Calculated properties

compound	space group	functional	result
BiCuOTe	P4/nmm	r²SCAN+rVV10	shear modulus 27 GPa; Young's modulus 73 GPa
Rb2ZnCl4 (001) with a Cs2HgO2 (110) overlayer	-	r²SCAN+rVV10 with HSE06 band edges	valence offset (film less substrate) 2.66 eV; conduction offset (film less substrate) 0.107 eV